Simulation summary

| Formula | System | Theory | Remark | Indium-115 quadrupolar coupling C_Q [MHz] | EFG asymmetry parameter η |
|---|---|---|---|---|---|
| low-density a-InGaZnO$_4$ (ρ = 5.53 g/cm³) | In atom (with a share of the trapped electrons; neighbours O at 2.08, 2.12, 2.29 and 2.45 Å; nearest metal In at 2.75 Å; 1.55 Å from the defect) at an O vacancy (charge 0; the missing O was bonded to 2 In and 1 Ga; nearest metals In at 1.5 Å, In at 2.0 Å, Ga at 2.9 Å, Ga at 3.2 Å and In at 3.2 Å) | r²SCAN | such values missed their lab check, which had only other elements; a learned potential made the glass; the sign means little, as η is near 1 | 299 | 1 |